Task: estimate the r2SCAN result for Bi substituting for Co in D019 MoCo3 (P63/mmc) (1 in 18) (remark: doubtful).
Answer: substitution energy 2.96 eV

Task: estimate the PBEsol result for MgY2Zn2Cd2 (#12).
Answer: longitudinal sound speed in the polycrystalline material 4.123 km/s, transverse wave speed cT in a polycrystalline solid 2.175 km/s and Debye temperature from elastic constants 260.9 K